We ran HSE06 hybrid DFT on a 2D sheet of boron nitride and found that its electron affinity (EA) is 0.95 eV.

We ran DFT (PBE) on the (11-20) surface of CdMgTe2 in R3m, no. 160 (9.3 Å film) and found that its electron affinity (EA) is 3.71 eV.

When the (11-20) surface of AgNaClBr in R3m, no. 160 (6.2 Å film) is calculated with HSE06 hybrid DFT, the electron affinity (EA) is 2.62 eV.

When a (10-11) film of LiNbO3 (about 9 Å thick, with Se for the outermost O) is calculated with HSE06@PBE, the electron affinity (EA) is 3.85 eV.

When a 2D sheet of cadmium chloride in R-3m, no. 166 (4 layers) is calculated with DFT-LDA, the electron affinity (EA) is 4.85 eV.

We ran PBEsol+D3(BJ)+SOC on a 2D sheet of Janus SnSSe in P3m1, no. 156 (4 layers) (remark: doubtful) and found that its electron affinity (EA) is 5.92 eV.

When a 2D sheet of Zr2HfSe6 in R-3, no. 148 (2 layers) is calculated with DFT (PBE), the electron affinity (EA) is 5.18 eV.

When a sheet of SnBiSbTe4 in C2/m (2 layers) is calculated with DFT-LDA, the electron affinity (EA) is 4.65 eV.